crystal, symmetry, system, method, result
Ca4SiN4, P21/c, interstitial Si, DD-RSH-CAM, transition level (4+/3+) above E_v 0.64 eV; transition level (4+/3+) below E_c 2.29 eV; transition level (+/−) above E_v 2.31 eV; transition level (+/−) below E_c 0.62 eV; double acceptor level (−/2−) above E_v 2.87 eV; double acceptor level (−/2−) below E_c 0.06 eV
Rb₃CrF₇, P4/mbm, "(110) surface, terminated by half a layer of Rb₂F₂, with Rb beneath", r²SCAN+U, filled surface-state position with respect to the VB maximum 0.16 eV; offset of the empty surface band minimum below the bulk CBM 0.14 eV; average surface stress (f_xx + f_yy)/2 (positive in tension) 0.0 N/m